Within LAK on r2SCAN geometries, an O atom (bonded to 3 In and 1 Zn; 3.36 Å from the defect) at interstitial H (charge +1; as a hydroxyl; nearest metals In at 2.5 Å, In at 2.6 Å, In at 2.7 Å, In at 2.8 Å and Zn at 2.9 Å) in indium zinc oxide (amorphous, 5 In per 1 Zn) (remark: such values missed their lab check; a learned potential made the glass) is found to have an oxygen-17 quadrupolar coupling C_Q of 3.61 MHz. An O atom (bonded to 4 In; 2.66 Å from the defect) at an O vacancy with one H 2.6 Å away (charge -1; as H on metal; the missing O was bonded to 3 In; the metals nearest to the vacant site are In at 1.9 Å, In at 2.2 Å, In at 2.3 Å, In at 2.9 Å and Zn at 3.2 Å) in amorphous 10:1:1 indium-gallium-zinc oxide was studied in r2SCAN meta-GGA (remark: such values missed their lab check; a learned potential made the glass; it may ionize in a larger cell; metals trap two of the electrons, and in HSE06 such forms are almost never as stable as charge +1), where its oxygen-17 quadrupolar coupling C_Q equals 3.85 MHz and its quadrupole asymmetry parameter η equals 0.35. Within LAK on r2SCAN geometries, an O atom (bonded to 3 In and 1 Zn at 2.09 to 2.20 Å) in indium zinc oxide (amorphous, 2 In per 1 Zn) (melt-quench model no. 3, without defects) (remark: such values missed their lab check; a learned potential made the glass) is found to have an oxygen-17 quadrupolar coupling C_Q of 3.15 MHz. An O atom (bonded to 1 In and 2 Ga; 3.40 Å from the defect) at an O vacancy (charge +2; the missing O was bonded to 2 Ga and 1 Zn; nearest metals Ga at 1.6 Å, Ga at 2.4 Å, Zn at 2.7 Å, Ga at 3.0 Å and Ga at 3.5 Å) in amorphous In-Ga-Zn oxide (In:Ga:Zn = 1:4:1) was studied in HSE06 on r2SCAN geometries (remark: such values missed their lab check; a learned potential made the glass; includes a lasting rearrangement of the glass), where its oxygen-17 quadrupolar coupling C_Q equals 3.20 MHz. Within HSE06 on r2SCAN geometries, an O atom (neighbours Ga at 1.83 Å (which has 4 O), Ga at 1.85 Å (4 O), Zn at 2.01 Å (3 O); 3.2 Å from the defect) at an O vacancy holding one H (charge +1; as H on metal; the missing O was bonded to 2 Ga and 1 Zn; nearest metals Ga at 1.6 Å, Ga at 2.0 Å, Zn at 2.5 Å, Zn at 3.1 Å and Zn at 3.3 Å) in gallium zinc oxide (amorphous, 1 Ga per 1 Zn) (remark: such values missed their lab check; a learned potential made the glass) is found to have an oxygen-17 quadrupolar coupling C_Q of 6.09 MHz and a quadrupole asymmetry parameter η of 0.56. Within LAK on r2SCAN geometries, an O atom (bonded to 2 Ga and 1 Zn at 1.85 to 1.99 Å) in gallium zinc oxide (amorphous, 5 Ga per 1 Zn) (melt-quench model no. 3, without defects) (remark: such values missed their lab check; a learned potential made the glass) is found to have an oxygen-17 quadrupolar coupling C_Q of 4.78 MHz. An O atom (bonded to 1 Ga and 3 Zn; 3.28 Å from the defect) at an O vacancy (charge +2; the missing O was bonded to 1 Ga and 3 Zn; nearest metals Ga at 2.1 Å, Zn at 2.4 Å, Zn at 2.4 Å, Zn at 2.6 Å and Zn at 3.3 Å) in gallium zinc oxide (amorphous, 1 Ga per 2 Zn) was studied in LAK on r2SCAN geometries (remark: such values missed their lab check; a learned potential made the glass; includes a lasting rearrangement of the glass), where its oxygen-17 quadrupolar coupling C_Q equals -2.11 MHz. Within LAK on r2SCAN geometries, an O atom (bonded to 1 Ga and 3 Zn; 2.76 Å from the defect) at an O vacancy holding two H (charge 0; as one H on metal and a hydroxyl; the missing O was bonded to 2 In and 1 Ga; nearest metals Ga at 1.9 Å, In at 2.3 Å, In at 2.5 Å, Zn at 3.2 Å and Zn at 3.8 Å) in amorphous 5:1:6 indium-gallium-zinc oxide (remark: such values missed their lab check; a learned potential made the glass; it may ionize in a larger cell) is found to have an oxygen-17 quadrupolar coupling C_Q of 2.28 MHz. Within r2SCAN meta-GGA, an O atom (neighbours Zn at 1.94 Å (which has 4 O), Zn at 1.95 Å (4 O), Zn at 2.02 Å (4 O), In at 2.23 Å (6 O); 3.99 Å from the defect) at an O vacancy (charge 0; the missing O was bonded to 2 In and 2 Zn; nearest metals In at 1.2 Å, Zn at 2.0 Å, In at 2.5 Å, Zn at 2.7 Å and Zn at 3.6 Å) in indium zinc oxide (amorphous, 1 In per 5 Zn) (remark: such values missed their lab check; a learned potential made the glass) is found to have an oxygen-17 quadrupolar coupling C_Q of 2.26 MHz and a quadrupole asymmetry parameter η of 0.49. An O atom (bonded to 1 In and 2 Ga; 2.63 Å from the defect) at interstitial H (charge -1; as H on metal; nearest metals In at 1.8 Å, In at 2.0 Å, Ga at 2.8 Å, Ga at 2.8 Å and In at 3.2 Å) in amorphous In-Ga oxide (In:Ga = 1:5) was studied in HSE06 on r2SCAN geometries (remark: such values missed their lab check; a learned potential made the glass; usually not the lowest form at this charge; includes a lasting rearrangement of the glass), where its oxygen-17 quadrupolar coupling C_Q equals 5.83 MHz. An O atom (bonded to 2 In and 1 Zn; 3.17 Å from the defect) at an O vacancy (charge +2; the missing O was bonded to 2 In, 1 Ga and 1 Zn; nearest metals In at 2.1 Å, Ga at 2.4 Å, In at 2.7 Å, Zn at 2.7 Å and In at 3.5 Å) in amorphous 2:1:1 indium-gallium-zinc oxide was studied in HSE06 on r2SCAN geometries (remark: such values missed their lab check; a learned potential made the glass), where its oxygen-17 quadrupolar coupling C_Q equals 6.05 MHz. An O atom (bonded to 1 Ga and 2 Zn; 3.26 Å from the defect) at an O vacancy (charge +2; the missing O was bonded to 1 In and 2 Zn; nearest metals Zn at 1.9 Å, Zn at 2.2 Å, Zn at 2.6 Å, In at 3.0 Å and In at 3.4 Å) in amorphous 1:1:4 indium-gallium-zinc oxide was studied in HSE06 on r2SCAN geometries (remark: such values missed their lab check; a learned potential made the glass), where its oxygen-17 quadrupolar coupling C_Q equals 3.96 MHz. Within HSE06 on r2SCAN geometries, an O atom (bonded to 1 In and 2 Ga; 2.64 Å from the defect) at interstitial H (charge -1; as H on metal; nearest metals Ga at 1.6 Å, In at 1.9 Å, Ga at 2.9 Å, In at 3.3 Å and Ga at 3.4 Å) in amorphous In-Ga-Zn oxide (In:Ga:Zn = 2:3:1) (remark: such values missed their lab check; a learned potential made the glass; usually not the lowest form at this charge; includes a lasting rearrangement of the glass; the sign means little, as η is near 1) is found to have an oxygen-17 quadrupolar coupling C_Q of -6.64 MHz. Within LAK on r2SCAN geometries, an O atom (bonded to 4 Zn; to 5 Zn without the defect; 2.20 Å from the defect) at an O vacancy holding two H (charge +2; as one H on metal and a hydroxyl; the missing O was bonded to 1 Ga and 3 Zn; nearest metals Ga at 1.7 Å, Zn at 2.1 Å, Zn at 2.1 Å, Zn at 2.3 Å and Zn at 3.4 Å) in gallium zinc oxide (amorphous, 1 Ga per 5 Zn) (remark: such values missed their lab check; a learned potential made the glass) is found to have an oxygen-17 quadrupolar coupling C_Q of -2.58 MHz. Within LAK on r2SCAN geometries, an O atom (bonded to 2 In and 1 Ga; 2.58 Å from the defect) at an O vacancy holding one H (charge -1; as H on metal; the missing O was bonded to 2 In and 1 Ga; nearest metals Ga at 1.5 Å, In at 1.8 Å, In at 2.3 Å, Ga at 3.0 Å and Ga at 3.3 Å) in indium gallium oxide (amorphous, 1 In per 1 Ga) (remark: such values missed their lab check; a learned potential made the glass; it may ionize in a larger cell; metals trap two of the electrons, and in HSE06 such forms are almost never as stable as charge +1; the sign means little, as η is near 1) is found to have an oxygen-17 quadrupolar coupling C_Q of -5.82 MHz. Within HSE06 on r2SCAN geometries, an O atom (bonded to 3 Ga; 3.35 Å from the defect) at interstitial H (charge -1; as H on metal; nearest metals Zn at 1.6 Å, Ga at 1.8 Å, Ga at 2.6 Å, Ga at 3.2 Å and In at 3.2 Å) in amorphous 1:2:1 indium-gallium-zinc oxide (remark: such values missed their lab check; a learned potential made the glass; usually not the lowest form at this charge; includes a lasting rearrangement of the glass) is found to have an oxygen-17 quadrupolar coupling C_Q of 4.85 MHz. Within HSE06 on r2SCAN geometries, an O atom (bonded to 4 In; 3.95 Å from the defect) at an O vacancy holding one H (charge +1; as H on metal; the missing O was bonded to 4 In; nearest metals In at 2.0 Å, In at 2.2 Å, In at 2.2 Å, In at 2.3 Å and Ga at 3.3 Å) in amorphous In-Ga-Zn oxide (In:Ga:Zn = 3:2:1) (remark: such values missed their lab check; a learned potential made the glass) is found to have an oxygen-17 quadrupolar coupling C_Q of 2.98 MHz. Within r2SCAN meta-GGA, an O atom (bonded to 3 Ga; 2.77 Å from the defect) (the lower in coupling of 2 such) at interstitial H (charge -1; as H on metal; nearest metals Ga at 1.6 Å, Ga at 2.5 Å, Ga at 3.0 Å, Ga at 3.2 Å and Ga at 3.3 Å) in amorphous Ga₂O₃ (remark: such values missed their lab check; a learned potential made the glass; usually not the lowest form at this charge; includes a lasting rearrangement of the glass) is found to have an oxygen-17 quadrupolar coupling C_Q of 6.38 MHz and a quadrupole asymmetry parameter η of 0.55. An O atom (bonded to 1 In and 2 Ga; 3.92 Å from the defect) at interstitial H (charge +1; as a hydroxyl; nearest metals In at 2.4 Å, In at 2.4 Å, In at 3.0 Å, Ga at 3.1 Å and Ga at 3.1 Å) in indium gallium oxide (amorphous, 2 In per 1 Ga) was studied in HSE06 on r2SCAN geometries (remark: such values missed their lab check; a learned potential made the glass), where its oxygen-17 quadrupolar coupling C_Q equals 4.62 MHz. Within LAK on r2SCAN geometries, an O atom (bonded to 1 In and 3 Zn; 2.75 Å from the defect) at an O vacancy (charge 0; the missing O was bonded to 1 Ga and 3 Zn; nearest metals Ga at 1.6 Å, Zn at 1.6 Å, Zn at 2.1 Å, Zn at 2.4 Å and Ga at 3.4 Å) in amorphous 1:3:6 indium-gallium-zinc oxide (remark: such values missed their lab check; a learned potential made the glass) is found to have an oxygen-17 quadrupolar coupling C_Q of 2.60 MHz. An O atom (bonded to 2 In and 1 Zn; 3.85 Å from the defect) at an O vacancy holding one H (charge -1; as H on metal; the missing O was bonded to 4 In; nearest metals In at 1.8 Å, In at 1.9 Å, In at 2.1 Å, In at 2.8 Å and Ga at 3.7 Å) in amorphous 5:1:3 indium-gallium-zinc oxide was studied in HSE06 on r2SCAN geometries (remark: such values missed their lab check; a learned potential made the glass; it may ionize in a larger cell; metals trap two of the electrons, and in HSE06 such forms are almost never as stable as charge +1), where its oxygen-17 quadrupolar coupling C_Q equals 3.29 MHz. An O atom (bonded to 1 In and 2 Zn; 2.71 Å from the defect) at an O vacancy holding one H (charge -1; as H on metal; the missing O was bonded to 3 In and 1 Ga; nearest metals In at 2.0 Å, Ga at 2.1 Å, In at 2.2 Å, In at 2.2 Å and Zn at 3.3 Å) in amorphous 3:1:2 indium-gallium-zinc oxide was studied in LAK on r2SCAN geometries (remark: such values missed their lab check; a learned potential made the glass; it may ionize in a larger cell; metals trap two of the electrons, and in HSE06 such forms are almost never as stable as charge +1), where its oxygen-17 quadrupolar coupling C_Q equals 3.80 MHz. An O atom (bonded to 3 In and 2 Zn; 3.43 Å from the defect) at interstitial H (charge +1; as a hydroxyl; nearest metals Zn at 2.5 Å, In at 2.6 Å, In at 2.6 Å, In at 3.3 Å and Zn at 3.4 Å) in amorphous In-Ga-Zn oxide (In:Ga:Zn = 4:1:1) was studied in HSE06 on r2SCAN geometries (remark: such values missed their lab check; a learned potential made the glass), where its oxygen-17 quadrupolar coupling C_Q equals -1.91 MHz. Within HSE06 on r2SCAN geometries, an O atom (bonded to 2 Ga and 1 Zn; 1.76 Å from the defect) at an O vacancy holding two H (charge +2; as one H on metal and a hydroxyl; the missing O was bonded to 1 In, 1 Ga and 1 Zn; nearest metals Ga at 1.7 Å, In at 2.3 Å, Zn at 2.4 Å, In at 3.3 Å and Zn at 3.4 Å) in amorphous In-Ga-Zn oxide (In:Ga:Zn = 2:1:2) (remark: such values missed their lab check; a learned potential made the glass) is found to have an oxygen-17 quadrupolar coupling C_Q of 3.55 MHz. An O atom (bonded to 1 In, 1 Ga and 2 Zn; 3.76 Å from the defect) at an O vacancy with two H 3.6 and 3.9 Å away (charge +2; as one H on metal and a hydroxyl; the missing O was bonded to 1 In and 3 Zn; the metals nearest to the vacant site are Zn at 1.7 Å, Zn at 2.2 Å, Zn at 2.2 Å, In at 2.5 Å and Zn at 3.0 Å) in amorphous 2:1:3 indium-gallium-zinc oxide was studied in LAK on r2SCAN geometries (remark: such values missed their lab check; a learned potential made the glass), where its oxygen-17 quadrupolar coupling C_Q equals 1.76 MHz. An O atom (bonded to 2 In and 2 Zn; 2.61 Å from the defect) at an O vacancy holding one H (charge -1; as H on metal; the missing O was bonded to 3 In and 1 Zn; nearest metals In at 2.2 Å, In at 2.2 Å, Zn at 2.3 Å, In at 2.3 Å and In at 3.1 Å) in indium zinc oxide (amorphous, 1 In per 2 Zn) was studied in HSE06 on r2SCAN geometries (remark: such values missed their lab check; a learned potential made the glass; it may ionize in a larger cell; metals trap two of the electrons, and in HSE06 such forms are almost never as stable as charge +1), where its oxygen-17 quadrupolar coupling C_Q equals 2.19 MHz. An O atom (bonded to 3 In and 1 Ga; 3.37 Å from the defect) at an O vacancy holding one H (charge +1; as H on metal; the missing O was bonded to 3 In and 1 Ga; nearest metals Ga at 1.8 Å, In at 2.2 Å, In at 2.3 Å, In at 2.8 Å and Ga at 3.4 Å) in amorphous In-Ga oxide (In:Ga = 3:1) was studied in r2SCAN meta-GGA (remark: such values missed their lab check; a learned potential made the glass), where its oxygen-17 quadrupolar coupling C_Q equals -3.22 MHz and its quadrupole asymmetry parameter η equals 0.77. Within HSE06 on r2SCAN geometries, an O atom (neighbours Ga at 1.93 Å (which has 4 O), Ga at 1.93 Å (4 O), Zn at 1.99 Å (4 O), Zn at 2.16 Å (4 O); 1.76 Å from the defect) at an O vacancy (charge +2; the missing O was bonded to 1 In, 1 Ga and 2 Zn; nearest metals Ga at 2.0 Å, Zn at 2.1 Å, Zn at 2.5 Å, In at 2.7 Å and Ga at 3.5 Å) in amorphous 1:3:2 indium-gallium-zinc oxide (remark: such values missed their lab check; a learned potential made the glass; includes a lasting rearrangement of the glass) is found to have an oxygen-17 quadrupolar coupling C_Q of -3.73 MHz and a quadrupole asymmetry parameter η of 0.83. An O atom (neighbours Ga at 1.91 Å (which has 4 O), Ga at 1.95 Å (4 O), In at 2.15 Å (5 O); 1.7 Å from the defect) at an O vacancy (charge +2; the missing O was bonded to 1 In and 2 Ga; nearest metals Ga at 1.8 Å, In at 2.1 Å, Ga at 2.6 Å, Ga at 3.2 Å and In at 3.3 Å) in amorphous In-Ga oxide (In:Ga = 1:2) was studied in r2SCAN meta-GGA (remark: such values missed their lab check; a learned potential made the glass; includes a lasting rearrangement of the glass), where its oxygen-17 quadrupolar coupling C_Q equals 6.09 MHz and its quadrupole asymmetry parameter η equals 0.60. Within HSE06 on r2SCAN geometries, an O atom (bonded to 3 In; 3.55 Å from the defect) at interstitial H (charge +1; as a hydroxyl; nearest metals In at 2.6 Å, In at 2.7 Å, In at 3.1 Å, In at 3.3 Å and In at 3.4 Å) in amorphous In₂O₃ (remark: such values missed their lab check; a learned potential made the glass; includes a lasting rearrangement of the glass) is found to have an oxygen-17 quadrupolar coupling C_Q of 6.40 MHz. Within HSE06 on r2SCAN geometries, an O atom (bonded to 3 In and 1 Zn; 2.75 Å from the defect) at interstitial H (charge +1; as a hydroxyl; nearest metals In at 2.6 Å, In at 2.7 Å, In at 2.8 Å, Zn at 3.0 Å and In at 3.1 Å) in indium zinc oxide (amorphous, 1 In per 1 Zn) (remark: such values missed their lab check; a learned potential made the glass) is found to have an oxygen-17 quadrupolar coupling C_Q of -3.45 MHz. Within LAK on r2SCAN geometries, an O atom (bonded to 2 In and 2 Zn; to 1 In and 3 Zn without the defect; 2.99 Å from the defect) at interstitial H (charge +1; as a hydroxyl; nearest metals Zn at 2.4 Å, Zn at 2.5 Å, In at 2.6 Å, In at 2.9 Å and Zn at 2.9 Å) in indium zinc oxide (amorphous, 1 In per 3 Zn) (remark: such values missed their lab check; a learned potential made the glass; includes a lasting rearrangement of the glass) is found to have an oxygen-17 quadrupolar coupling C_Q of -1.51 MHz.